| Crystal | Method | Remark | Minimum Cu distance at the step's foot [Å] | Atoms-in-molecules (Bader) charge at the step foot [e] | Magnitude of the Hirshfeld spin moment at the step's foot [μB] |
|---|---|---|---|---|---|
| single Hf atom adsorbed at an A-type, square-microfaceted step of Cu(111) | r2SCAN+rVV10 | the adatom is metastable, as it's lower once it enters or rearranges the surface | 2.52 | 1.28 | 0.00 |